Calculated properties

Crystal; Case; Theory; Remark; Segregation energy from the eighth atomic layer to the top atomic layer (negative if favourable) [eV]; Segregation energy from the eighth atomic layer to the fourth atomic layer (negative if favourable) [eV]; Segregation energy from the eighth atomic layer to the sixth atomic layer (negative if favourable) [eV]
GaAs (001) (clean, c(4x4) beta reconstruction); neutral Se atom on As's site, 1.28 nm² cell; RPBE//r2SCAN+rVV10; "r2SCAN+rVV10 missed its lab check; may include the trapping of the dopant's carrier"; 0.03; -0.46; -0.14